{"formula": "wurtzite gallium(III) nitride", "case": "N_i–Si_Ga pair, charge 0, Cs symmetry, local vibrational mode: the 2nd highest of 11", "xc": "HSE06 at r2SCAN's lattice", "harmonic vibrational frequency [cm-1]": 971}
{"formula": "H-terminated Si(110) (apart from the reaction site)", "case": "band of the bend of SiH bonded to three Si (4 modes per cell) at the reacting site before the step BH3(g) → BH2* + H* (at two bonded surface atoms (bare Si and bare Si)), cell covering 1.3 square nanometres", "xc": "rev-vdW-DF2", "intensity-weighted ⟨ν̃_harm⟩ [cm-1]": 602}
{"formula": "OH-terminated amorphous SiO2 (4.1 OH nm⁻²)", "case": "band of the antisymmetric Si-O stretch of O bonded to two Si (one mode per cell) at the reacting site after the step O-H* + SiPh(OMe)3 → O-SiPh(OMe)2* + MeOH, cell covering 1.5 square nanometres", "xc": "DFT (PBEsol)", "remark": "such values missed their lab check in r2SCAN+rVV10; one small patch, and a learned potential made the glass; the product may have lower forms", "harmonic frequency [cm-1]": 1004}
{"formula": "(0001)-oriented β-Si3N4 with 6.0 NH2 and 6.0 NH surface species per nm²", "case": "band of the antisymmetric Si-N stretch of NH bonded to two Si (one mode per cell) at the reacting site after the step N-H* + SiMe3(NMe2) → N-SiMe2(NMe2)* + CH4, cell covering 1.5 square nanometres", "xc": "r2SCAN+rVV10", "remark": "such values missed their lab check in r2SCAN+rVV10; the product may have lower forms", "harmonic frequency [cm-1]": 987}
{"formula": "monoclinic hafnium dioxide", "sg": "P2_1/c", "case": "Sn_Hf–C_O pair, charge +2, at a 3-fold site of O, C1 symmetry, local vibrational mode: the 2nd highest of 3", "xc": "HSE06 at r2SCAN's lattice", "remark": "its lab check passed, but had no case like this", "harmonic vibrational frequency [cm-1]": 1007}
{"formula": "4H-carborundum", "case": "Si_C–Cl_C pair, 4H polytype, charge +1, Cs symmetry, local vibrational mode: the highest of 3, in a phonon gap", "xc": "DFT (r2SCAN)", "remark": "its lab check passed, but had no case like this; the structure may be metastable in r2SCAN", "harmonic vibrational frequency [cm-1]": 696, "wavenumber ν̃ in the harmonic approximation (Si-30 replacing Si-28 on the defect's Si site) [cm-1]": 685}
{"formula": "α-aluminium oxide", "case": "H_i–Si_Al pair, charge -1, C3 symmetry, local vibrational mode: the highest of 2, mainly a stretch of Si-H", "xc": "HSE06 at r2SCAN's lattice", "remark": "rough, as the stretch pulls hard on its neighbours", "harmonic vibrational frequency [cm-1]": 2848}
{"formula": "gaseous HfCl2Br", "case": "name: bromodichlorohafnium", "xc": "ωB97X-D3(BJ)", "vibrational wavenumber in the harmonic approximation (mode 1 out of 6, lowest first) [cm-1]": 47, "vibrational wavenumber in the harmonic approximation (mode 2 out of 6, lowest first) [cm-1]": 69, "vibrational wavenumber in the harmonic approximation (mode 3 out of 6, lowest first) [cm-1]": 84, "vibrational wavenumber in the harmonic approximation (mode 4 out of 6, lowest first) [cm-1]": 266, "vibrational wavenumber in the harmonic approximation (mode 5 out of 6, lowest first) [cm-1]": 384, "vibrational wavenumber in the harmonic approximation (mode 6 out of 6, lowest first) [cm-1]": 395}
{"formula": "c-boron nitride", "case": "H_i, charge +1, Cs symmetry, local vibrational mode: the 2nd highest of 2, a bend or wag of H across its bond to N", "xc": "DFT (r2SCAN)", "harmonic vibrational frequency [cm-1]": 1521}